DFT results

Within HSE06 + SOC, hole carriers in K2CuCl3 [Pnma] is found to have a Seebeck coefficient at 300 K (doping 1e+18 per cm³) of 746 μV/K, a Seebeck coefficient at 300 K (doping 1e+19 per cm³) of 547 μV/K, a Seebeck coefficient at 300 K (doping 1e+20 per cm³) of 348 μV/K and a Seebeck coefficient at 300 K (doping 1e+21 per cm³) of 150 μV/K.